Computed values

OH-terminated α-cristobalite SiO2(101) bearing 4.9 single Si–OH groups per square nanometer, Fe atom (in CHFeO2; bonded to 2 O, and to 2 O of the surface) of the adsorbed product of the step O-Fe(C5H5)* + HCOOH → O-Fe(O2CH)* + CpH (earlier: FeCp2 binds at O-H and loses Cp as CpH), adsorbed at an areal density of 0.61/nm² | r²SCAN ΔSCF on r²SCAN+rVV10 geometries (remark: not checked against measurements; the product may have lower forms; about the mean of a spin-split line; functionals disagree widely; less sure for a transition metal in a compound) | initial-state part of the Fe 2p3/2 shift (relative to Fe bonded to 10 C in gaseous FeCp2): 1.49 eV